Computed values

Task: estimate the r2SCAN+rVV10//rev-vdW-DF2 result for the reaction dmbd* → CH3C(CH2)C(CH2)CH2* + H* on Ru(10-15) (dmbd: 2,3-dimethylbutadiene) (remark: not checked against measurements).
Answer: reaction energy for separately adsorbed reactants and products -0.30 eV

Task: estimate the DFT-PBEsol result for interstitial sulfur in α-Al2O3 (in the lowest-energy configuration along its migration path) (remark: a rival form or path lies close; not checked against measurements).
Answer: V_rel (q = -2, EF = VBM) 25.0 Å³ and relaxation volume in charge state -2 with the Fermi level at the conduction band minimum 8.6 Å³

Q: What does ωB97M-V//ωB97X-D3(BJ) give for the gas-phase ion-pair formation e⁻ + Mo(iPrCp)2H2 → Mo(iPrCp)H2⁺ (rearranged) + iPrCp⁻ + e⁻ (remark: not checked against measurements)?
A: The thermochemical threshold at 0 K is 9.57 eV.

Task: estimate the DD-RSH-CAM result for a lead dopant on a zinc site in GaInO4Zn (space group R3m, No. 160) (remark: a charge may not be stable).
Answer: ZPL energy for hole capture by the +1 charge state 3.16 eV, Franck–Condon shift for hole capture at charge +1 1.12 eV, mean phonon energy of the q → q + 1 hole-capture transition with q = +1 66 meV, S (Huang–Rhys, lower bound) for h⁺ capture at q = +1 17.0, classical hole capture barrier from the configuration coordinate diagram (initial charge +1) 0.93 eV and luminescence peak if a centre of charge +1 captures a hole radiatively 2.04 eV